compound & symmetry & system & theory & result \\
\hline
GaAsO4 & Cmmm & - & mBJ & average electron effective mass 0.32 m0 \\
AlB2P2As & I-4m2 & ε_biax = +1.5% in the (100) plane & GGA-PBEsol & E_strained − E_unstrained 6.172 meV atom⁻¹; mean in-plane normal stress in the tension-positive convention 4.352 GPa \\
ScPd2InGa2 & P-3m1 & - & N12 & DOS within ~0.2 eV of E_F 0.510 states/eV per atom \\
Y2BiSbS6 & Pm & - & SevenNet-0 (machine-learned potential) & mean atomic volume 24.1 Å³/atom \\
Ba2AuSb & Amm2 & - & GGA-PBEsol & E_form -0.86 eV atom⁻¹ \\
CaLa2Hg3 & P4/mmm & - & HSE & E_form -0.59 eV atom⁻¹ \\
SrZn3 & R-3m & - & r²SCAN & electron-phonon resistivity at 300 K 17.2 μΩ·cm \\
BiGaSO6 & P312 & - & optB86b-vdW & average electron effective mass 0.72 m0 \\